Calculated properties

We ran GGA-PBEsol on Zn2In2GaGe [P1] (-0.8% biaxial strain in the (001) plane) and found that its near-Fermi-level density of states (DOS, window half-width ≈ 0.2 eV) is 0.326 states/eV per atom, its strain energy is 0.981 meV atom⁻¹ and its average in-plane normal stress (+ tensile, − compressive) is -0.954 GPa.
We ran GGA-PBEsol on MoNi7 [#225] (-1.5% biaxial strain in the (001) plane) (remark: doubtful: the average over energy may be far from the value at the Fermi level itself, and can even change the other way) and found that its near-Fermi-level density of states (DOS, window half-width ≈ 0.2 eV) is 1.286 states/eV per atom.
When MgCd2Y3Au2Ag [#38] (Amm2 order with 33% unlike pairs) is calculated with PET-MAD-S 1.6 (machine-learned potential), the volume per atom is 23 A^3/atom.
We ran TM on Fe3In2B2 [#65] (spins ferromagnetic) and found that its near-Fermi-level density of states (DOS, window half-width ≈ 0.4 eV) is 0.494 states/eV per atom, its degree of spin polarisation around EF is -22.86 % and its highest spin moment of any atom is 2.197 Bohr magnetons.
We ran HSE03 on HfZnPd6 [#123] (remark: doubtful: the average over energy may be far from the value at the Fermi level itself, and can even change the other way) and found that its near-Fermi-level density of states (DOS, window half-width ≈ 0.4 eV) is 0.477 states/eV per atom.
When In3Ga4P6As [#8] is calculated with PET-MAD-S 1.6 (machine-learned potential), the elastic-constant Debye temperature TD is 343.2 K.
When LiOsBr6 [#166] (at 1 GPa) is calculated with GAM, the magnetic moment per atom is 0.4 Bohr magnetons per atom.
When osmium tetraphosphide (OsP4) [#20] is calculated with r2SCAN+rVV10, the volume per atom is 16 A^3/atom.
When a free-standing 2D crystal of ordered GeS1.5Te0.5 (+1.6% biaxial strain in its plane) is calculated with HSE12s (remark: doubtful), the vacuum work function is 5.5 eV.
When HfBi [#198] is calculated with GGA-PBEsol, the calculated density is 13.82 g cm⁻³, the mean nearest-neighbour (NN) spacing is 2.957 Å, the a-axis lattice constant is 5.711 Å and the average nearest-neighbor distance at the 13-coordinate Hf site is 3.268 Å.
We ran PET-MAD-S 1.6 (machine-learned potential) on CdGa4Sb4Se [#160] (-1.6% biaxial strain in the (0001) plane) and found that its volume per atom is 28 A^3/atom.
We ran PBEsol+DMFT on Co2Pt [Cmcm] (-3.6% uniaxial strain along [100]) and found that its long-time d-shell moment in the paramagnet (maximum over sites) is 0.965 Bohr magnetons, its largest instantaneous d-shell magnetic moment is 1.686 Bohr magnetons and its quasiparticle mass enhancement is 2.310.
When Fe2Co2In [R-3m] is calculated with GGA-PBEsol, the near-Fermi-level density of states (DOS, window half-width ≈ 0.2 eV) is 0.618 states/eV per atom, the degree of spin polarisation around EF is -34.30 %, the highest spin moment of any atom is 2.564 Bohr magnetons, the magnetocrystalline anisotropy energy (positive for an easy axis) is 0.143 meV atom⁻¹, the Ku is 1.834 MJ/m³ and the orbital magnetic moment of the most magnetic element is 0.060 Bohr magnetons.
Measurements on CdO (Fm-3m) find an optical gap of 2.3 eV (undoped). We ran WC+SOC on cadmium oxide (CdO) [#225] (-4.5% uniaxial strain along [001], other dimensions held) and found that its calculated band gap Eg is 0.0 eV.
When MoCu [#51] is calculated with PET-OMAD-S (machine-learned potential), the volume per atom is 13 A^3/atom.
We ran SCAN+rVV10 on In4AlPSb4 [#160] and found that its near-Fermi-level density of states (DOS, window half-width ≈ 0.2 eV) is 0.035 states/eV per atom.